First-principles data

When cobalt carbodiimide (CoCN2) [P6_3/mmc] ((0001)-plane biaxial strain: -1%) is calculated with HSE06 hybrid DFT (remark: without LO-TO splitting), the highest zone-center phonon is 2049 cm-1.
We ran PET-MAD-S 1.6 (machine-learned potential) on CdN6 [C2] and found that its formation energy is 0.42 eV/atom. In the lab, CdN6 (Pbca) shows a formation enthalpy of 107.8 kcal/mol (298 K).
We ran HSEsol on ZrNbMo4 [P-3m1] (remark: without LO-TO splitting) and found that its highest zone-center phonon is 277 cm-1.
When Cr4Ni [Fmmm] is calculated with DFT (PBEsol), the density of states within about 0.4 eV of the Fermi level is 0.922 states/eV per atom.
When PtPd3 [I4/mmm] is calculated with DFT (PBEsol), the resistivity times mean free path, ρλ (in the basal plane) is 4.243 10⁻¹⁶ Ω m², the resistivity times mean free path, ρλ (along c) is 4.599 10⁻¹⁶ Ω m² and the energy relative to the Pm-3m structure is 5.72 meV/atom.
We ran HSEsol on Hf2CS [R-3m] (same cell size and shape as Hf2CSe) and found that its calculated band gap is 0.00 eV.
When ordered Ta0.5Nb0.5Mn [P4/mmm] is calculated with PET-OMat-S (machine-learned potential), the volume is 14.4 Å³/atom.
When Hf2PdAl3 [R-3m] (same cell size and shape as Hf2NiAl3) is calculated with HSE06 hybrid DFT, the calculated band gap is 0.00 eV.